Simulation summary

According to r²SCAN+rVV10, triclinic C12H33F12N6NaO12Si2 (P-1) has a distance to the next valence band of 0.13 eV.

According to r²SCAN, Cs2NaCdF6 (Fm-3m) has a plasma frequency of 0.70 eV, a rms Fermi velocity of 0.66 ×10⁵ m/s, a resistivity times mean free path of 78.6 ×10⁻¹⁶ Ω m² and a spin polarisation of current of -100 %.

According to r²SCAN+rVV10, Sc4Bi2AsTe (P2/m) has an electrons per atom (filled shells, As 4s) of 1.6, a band centre from the Fermi level (filled shells, As 4s) of -11.35 eV, an electrons per atom (filled shells, As 4p) of 4.2, a band centre from the Fermi level (filled shells, As 4p) of -3.30 eV, an electrons per atom (filled shells, Te 5s) of 1.7 and a band centre from the Fermi level (filled shells, Te 5s) of -12.83 eV.

At the r²SCAN+rVV10 level, orthorhombic C10H10Br2CdN2 (Pnnm) shows a distance to the next valence band of 0.00 eV.